Calculated properties

formula & space group & case & functional & remark & result \\
\hline
Al$_{4}$Cu$_{3}$Ag$_{2}$Ti & Cm & Li at the Ag position (13-fold site), 1 in every 6 substituted & r2SCAN+SOC & - & density of states within about 0.4 eV of the Fermi level 0.466 states/eV per atom \\
InAlTe3 & R3m & - & HSE06 & - & density of states within about 0.4 eV of the Fermi level 0.208 states/eV per atom \\
MnScAsO & P4/nmm & neutral interstitial Sc, 32 atoms/cell & HSE06 & - & density of states within about 0.4 eV of the Fermi level 0.215 states/eV per atom; spin polarisation near the Fermi level -23.95 %; largest spin moment on one atom 4.101 μB \\
Ta5Mo4 & P-3m1 & W substituting for Mo (next to 8 Ta), 1 in 16 & HSE06 & - & density of states within about 0.4 eV of the Fermi level 0.664 states/eV per atom \\
V5MnRu6 & Cmmm & - & PBEsol & not the ground state & density of states within about 0.4 eV of the Fermi level 1.188 states/eV per atom; spin polarisation near the Fermi level 3.84 %; shear modulus (Hill average) 95.49 GPa; Young's modulus (Hill average) 255.8 GPa; largest spin moment on one atom 3.346 μB; Poisson's ratio (Hill average) 0.340 \\
AlZrMg & P$\bar{6}$2m & Cd at the Al position (next to 2 Al, 3 Mg and 6 Zr), 1 in every 9 substituted & r²SCAN & - & density of states within about 0.4 eV of the Fermi level 0.535 states/eV per atom \\
Cu$_{2}$LaGeSi & I4mm & neutral Si monovacancy, 25 atoms/cell & vdW-DF3-opt2 & - & density of states within about 0.4 eV of the Fermi level 0.348 states/eV per atom \\
Ba$_{4}$As & I4/m & neutral interstitial Ba, 25 atoms/cell & HSE06 & - & density of states within about 0.4 eV of the Fermi level 0.826 states/eV per atom \\
W$_{2}$Ta$_{5}$CN$_{6}$ & P3m1 & Ti at the W position (site 2 of 2), dopant: Ti, 16.7% & r2SCAN+SOC & - & density of states within about 0.4 eV of the Fermi level 0.244 states/eV per atom \\
CdAl$_{7}$Cu$_{4}$Co$_{2}$Ru$_{2}$ & I4mm & close dopant pair & OFR2 & - & density of states within about 0.4 eV of the Fermi level 0.330 states/eV per atom \\
ReSnS$_{3}$Se & C2/m & - & vdW-DF & - & density of states within about 0.4 eV of the Fermi level 0.255 states/eV per atom \\
Pt$_{8}$CaSrB$_{2}$ & P6/mmm & C at the B position, dopant: C, 16.7% & PBEsol & - & density of states within about 0.4 eV of the Fermi level 0.484 states/eV per atom \\
NbZr$_{3}$Hf$_{3}$N$_{8}$ & R$\bar{3}$m & Pb at the Zr position, 1 in every 6 substituted & PBEsol & - & density of states within about 0.4 eV of the Fermi level 0.266 states/eV per atom \\
Ca2Ni3ZnSi4 & C222 & Pt substituting for Ni (4-fold site), 1 in 9 & mTASK & - & density of states within about 0.4 eV of the Fermi level 0.369 states/eV per atom \\
Ti4Co7Ge6 & Im-3m & Ni substituting for Ti, 25% Ni & HSE06 & - & density of states within about 0.4 eV of the Fermi level 0.297 states/eV per atom \\
gamma′-NiFe$_{3}$N & - & Pd at the Ni position, 1 in every 8 substituted & PBEsol & - & density of states within about 0.4 eV of the Fermi level 1.143 states/eV per atom; spin polarisation near the Fermi level -37.45 %; net spin moment of the cell 53.73 μB; largest spin moment on one atom 2.020 μB \\